Computed values

With HSE06-D3//r2SCAN+rVV10, we obtain for AlEt3 adsorbed on α-cristobalite SiO2(101) with 4.9 F per nm² (coverage 0.61 per nm², intact) (remark: not checked against measurements; counts from the monomer, though the vapour can be largely dimers) an adsorption energy (negative if bound) of -0.71 eV.

With r2SCAN+rVV10, we obtain for the reaction Fe* + 3 F* + Hacac(g) → Fe vacancy + FeF2(acac)(g) + HF(g) at a top Fe atom (originally bonded to 5 F) on fivefold site of FeF3(01-12) (periodic surface cell, 1.33 nm² in area) (remark: this method missed its lab check on which materials etch) an overall reaction energy per atom removed of 3.87 eV.

Calculations on HfO2:La (Pca2₁, 6.25% cation-site substitution, 1.56% of O sites vacant for charge balance) ((111) film, biaxial strain ε = +2%, one quasi-random cation arrangement in a Hf30La2O63 cell) with r2SCAN+rVV10 yield a mean polar displacement of the anions from their fluorite sites of 0.254 Å.

Calculations on the reaction Al(C2H5)2Cl* → Al(C2H5)2* + Cl* on Al/Cu-terminated η2-CuAl(001) (axes b < c < a) with r2SCAN+rVV10//rev-vdW-DF2 (remark: this method puts whole depositions too far uphill) yield a reaction energy (each species adsorbed separately) of 0.26 eV.

With r2SCAN with semicore states, we obtain for an In atom (bonded to 5 O at 2.10 to 2.21 Å) in amorphous In2O3 (defect-free, melt-quenched sample 7) (remark: such values missed their lab check, which had only other elements; a learned potential made the glass) a quadrupole coupling C_Q of ¹¹⁵In of -169 MHz.

With TASK, we obtain for an O vacancy near the interface of amorphous Al2O3 on the (001) surface of bixbyite In2O3 (at a depth of 4.1 Å in amorphous Al2O3 from interface 2, 3-fold coordinated by Al) (remark: one site in one model; one charge is only metastable; the same calculation in HSE06 missed its lab check) a transition level above valence band of bixbyite In2O3 (+1/0) of 3.33 eV.

With TASK, we obtain for interstitial hydrogen near the interface between HfSiO4 and Si(001) (0.1 Å into the Si from interface 2, the lower (001) face of Si against HfSiO4, bonded to 1 O at charge +1, bonded to 1 Si at charge -1) (remark: one site in one model; shallow levels aren't counted; its rebonding leaves an atom further out short of a bond) a stable charge with the Fermi level at the VBM of Si of 1 e and a stable charge with the Fermi level at the CBM of Si of -1 e.

Calculations on a vacancy of Sn in rutile SnO2 [P42/mnm] (net spin 1 μB at charge -3 and 0 μB at charge -4) with HISS + one-dimensional multiphonon theory with HSE06 coupling (remark: an unsure charge correction; from an extrapolated curve; other routes probably dominate; such values missed their lab check badly, and real capture can be far faster) yield a direct multiphonon capture cross-section at 300 K (hole capture at charge -4) of 2.3e-21 cm².

Calculations on the (Al_Si–F_O) defect complex in ZrSiO4 [I41/amd, No. 141] (charge -1, spin 1/2, about Cs symmetry, nucleus: O with 1 Si at 1.61 Å and 2 Zr at 2.19 to 2.21 Å, 2.21 Å from the atom with the most spin, mean of 2 alike) with HSE yield a principal ¹⁷O hyperfine value (smallest in size) of 2.36 MHz, a principal ¹⁷O hyperfine value (middle in size) of 7.72 MHz, a principal ¹⁷O hyperfine value (largest in size) of 8.18 MHz and a core-polarization part of the isotropic ¹⁷O hyperfine coupling of 0.62 MHz.

With RPBE, we obtain for C diffusion along the coincidence interface of Ir(111) with N-terminated wurtzite AlN(000-1) (4:3 surface unit cells, twist angle 30°, in-plane strain in AlN of 1% and 1%) (remark: the same calculation in r2SCAN missed its lab check; an idealized interface) a segregation energy from its most stable site in bulk Ir (negative if bound) of -1.45 eV.

Calculations on a C atom (bonded to 3 Si at 1.78 to 1.79 Å; 2.1 Å from the defect's centre; 3.5 Å into the 4H-SiC from the interface) at a Si vacancy (charge -3; spin moment 1 μB; 5.3 Å into the 4H-SiC from the interface) in a stack of SiO2 on a 4H-SiC(11-20) substrate with PBEsol ΔSCF on HSE06 geometries (remark: atoms' shifts narrowly missed their lab check; one small model of the interface; the mean of any spin-split line) yield a core-level C 1s binding-energy shift (relative to the mean line inside the 4H-SiC without the defect) of -2.74 eV.

With HSE, we obtain for a vacancy on an O site in a stack of m-HfO2(010) with Mo(110) electrodes on both sides (site in the monoclinic-phase HfO2 film with 4 Hf bonds, 9.2 Å from the electrode's outermost plane at interface 1, 9.4×10¹³ cm⁻²) (remark: one site in one model) a charge state at the electrode's Fermi level of 0.00 e, a number of Bader electrons that the electrode gains from the defect of 0.00 and a shortest distance across the vacancy, Hf-Hf of 3.40 Å.

With HSE, we obtain for the (In_Ge–V_Ge) defect complex in Ge (total spin moment of 1 μB in the 0 charge state and 0 μB in the -1 charge state) (remark: it has rearranged away from the named sites; a lower electronic state was found; the spin is unsure; depends on the cell's size; from an extrapolated curve; such barriers missed their lab check, and real ones can be far lower) a classical capture barrier from the configuration-coordinate curves (hole capture at charge -1) of 0.20 eV.

With r²SCAN, we obtain for antipolar o-ZrO2 (Pbca) with 3.12% of cation sites occupied by Ge and 3.12% by Ti (stress-free, Zr30GeTiO64 SQS supercell, one configuration) (remark: not checked against measurements) a calculated band gap (counting any defect levels) of 3.40 eV.

With harmonic transition-state theory on rev-vdW-DF2, we obtain for Al(CH3)F(ads) → AlF(ads) + CH3(ads) on NiAl(100) with Al termination (remark: this method missed its lab check on barriers) a log10 of the forward rate constant in s⁻¹ (200 °C) of 6.8, a log10 of the forward rate constant in s⁻¹ (300 °C) of 7.8, a log10 of the forward rate constant in s⁻¹ (400 °C) of 8.5 and a log10 of the backward rate constant in s⁻¹ (300 °C, per site at unit coverages) of 4.8.

Calculations on the reaction Ru(PhEt)(chd)(g) + 5/2 CH3OH(g) → Ru(s) + 7 C2H4(g) + 5/2 CO(g) (PhEt: ethylbenzene, chd: 1,3-cyclohexadiene) with r2SCAN+rVV10//rev-vdW-DF2 (remark: this method missed its lab check, putting depositions too far uphill) yield an electronic reaction energy of 6.12 eV, a reaction free energy with each gas at 1 bar (200 °C) of 0.68 eV, a reaction free energy with each gas at 1 bar (300 °C) of -0.32 eV and a reaction free energy with each gas at 1 bar (400 °C) of -1.31 eV.

Calculations on the (Cl_O–Mg_Zr) defect complex in monoclinic ZrO2 [P21/c, No. 14] (charge -2, spin 1/2, on the O site with 3 Zr at a mean 2.09 Å, about C1 symmetry, nucleus: Zr with 7 O at 2.03 to 2.28 Å, 3.98 Å from the atom with the most spin) with PBEsol on HSE06 geometries yield a net spin on the atom (in its Voronoi cell) of 0.033 electrons.

Calculations on an S atom (in SH; bonded to H, and to Ga of the surface; accepting an H bond from O) of the adsorbed product of the step OH* + H2S → SH* + H2O on OH-terminated β-Ga2O3(010) with 5.8 terminal and 5.8 bridging hydroxyls per nm² (at a coverage of 0.73/nm²) with r2SCAN ΔSCF on r2SCAN+rVV10 geometries (remark: not checked against measurements; the product may have lower forms) yield a core-level S 2p3/2 binding-energy shift (relative to S bonded to 2 H in gaseous H2S) of -2.94 eV, an initial-state part of the S 2p3/2 shift (relative to S bonded to 2 H in gaseous H2S) of -0.62 eV and a final-state (screening) part of the S 2p3/2 shift (relative to S bonded to 2 H in gaseous H2S) of -2.32 eV.

Calculations on the reaction cyclo[C(CH2CH3)(SiI)CHCHCHCH]* → (EtCp)* + SiI* on Ni/Si-terminated NiSi(010) (axes b < a < c) with harmonic transition-state theory on RPBE//rev-vdW-DF2 yield a log10 of the forward rate constant in s⁻¹ (200 °C) of 5.1, a log10 of the forward rate constant in s⁻¹ (300 °C) of 6.8, a log10 of the forward rate constant in s⁻¹ (400 °C) of 8.0 and a log10 of the backward rate constant in s⁻¹ (300 °C, per site at unit coverages) of 1.3.

Calculations on C on O's site next to La on Hf's site in HfZrO4 [Pc] (polar orthorhombic phase, Hf and Zr in alternate (001) planes, charge -1, on the O site with 2 Hf at 2.12 to 2.24 Å and 2 Zr at 2.15 to 2.26 Å, atom: O with 1 Zr at 2.02 Å, 1 Hf at 2.05 Å and 1 La at 2.29 Å, 2.3 Å from the defect) with r2SCAN ΔSCF (remark: such values missed their lab check) yield a core-level O 1s binding-energy shift (relative to the same site in the perfect crystal) of -0.46 eV, a core-level O 1s binding-energy shift (relative to the mean over O's sites in the perfect crystal) of -0.68 eV, an initial-state part of the O 1s shift (relative to the same site in the perfect crystal) of -0.44 eV and a final-state (screening) part of the O 1s shift (relative to the same site in the perfect crystal) of -0.02 eV.

Calculations on the band of the antisymmetric deformation of CH3 bonded to C (4 modes per cell) at the reacting site before the step ZnEt* → Zn* + Et* (earlier: ZnEt2 dissociates at its bond to Et) on pristine Ir(111) slab (computational cell 1.0 nm² in area) with rev-vdW-DF2 (remark: not checked against measurements) yield an infrared intensity (per cell, field normal to the surface) of 1.7 km/mol.

With r2SCAN+rVV10, we obtain for a cluster of 6 Re atoms on the bare RuAl(110) surface (prior to any reaction with the substrate) (remark: this method missed its lab check; the slab's magnetism may be an artefact) an energy of the heaped or upright form less the flat-lying form of 0.24 eV.

With r2SCAN+rVV10 on rev-vdW-DF2 geometries, we obtain for an ordered monolayer of the carboxylic acid C13H26O2 (R-COOH → RCOO* + H*, R = dodecyl, H* on a surface anion) on bare GaN(10-10) (4.06 molecules per nm², 2 per cell) (remark: this kind of calculation missed its lab check; such changes were mostly too negative) a change in work function on coating (the step in the vacuum level, with no band bending) of -0.89 eV.

Calculations on an O atom (bonded to C and Ru, and to 2 Mo of the surface) of intact adsorbed Ru(acac)3 on pristine molybdenum (110) substrate (at a coverage of 0.65/nm²) with PBEsol ΔSCF on r2SCAN+rVV10 geometries (remark: its lab check passed, but had no case like this; partly dissociated, with a bond stretched by over 18%; at best metastable, as a reacted form is lower) yield a core-level O 1s binding energy (from the Fermi level, calibrated to one measured line) of 531.96 eV.